With r2SCAN, we obtain for the (110) monoclinic MgSb4O11 surface in No. 5 (remark: may be polar) a surface formation energy of 1.4 J/m2.
Calculations on the (001) surface of Zr6WRe2 in Cmcm with r2SCAN yield a surface formation energy of 1.9 J/m2.
With r²SCAN+rVV10, we obtain for the (10-13) surface of CaCuP in P63/mmc a surface formation energy of 1.3 J/m2.
With r2SCAN, we obtain for the (11-22) hexagonal Sc2MoTc3 surface in No. 194 a surface formation energy of 2.4 J/m2.
With r²SCAN+rVV10, we obtain for the (31-1) monoclinic BeCN2 surface in No. 9 a surface formation energy of 2.0 J/m2.
Calculations on the (120) tetragonal MgBe4Se5 surface in No. 82 with r2SCAN yield a surface formation energy of 0.5 J/m2.
With r²SCAN+rVV10, we obtain for the (10-11) hexagonal ordered KHg0.5Cd0.5Sb surface in No. 187 (remark: perhaps lowered by a distortion) a surface formation energy of 0.5 J/m2.
Calculations on the (11-20) hexagonal Ir2Sb3 surface in No. 194 with PBEsol yield a surface formation energy of 0.8 J/m2.
Calculations on the (101) tetragonal Ge3As4 surface in No. 121 with r2SCAN yield a surface formation energy of 0.7 J/m2.
Calculations on the (131) orthorhombic V2Cr2SiB6 surface in No. 65 (NM calculation) with r2SCAN yield a surface formation energy of 2.2 J/m2.
With r²SCAN+rVV10, we obtain for the (201) surface of GeSiH3 in C2/m a surface formation energy of 0.1 J/m2.
With r2SCAN, we obtain for the (3-1-24) rhombohedral BaThFe6Ir2Sb24 surface in No. 148 (NM calculation) (remark: may be polar) a surface formation energy of 1.0 J/m2.
With r²SCAN+rVV10, we obtain for the (20-21) surface of Sb2As in P-3m1 (remark: perhaps lowered by a distortion) a surface formation energy of 0.4 J/m2.
With r²SCAN+rVV10, we obtain for the (010) surface of Ga2GeSbAs in Imm2 a surface formation energy of 0.8 J/m2.
Calculations on the (0001) surface of SrScHf4Pt4Cu2Sn5Sb in P3m1 with r2SCAN yield a surface formation energy of 0.9 J/m2.
Calculations on the (101) tetragonal CuHg2GaTe4 surface in No. 121 with r²SCAN+rVV10 yield a surface formation energy of 0.4 J/m2.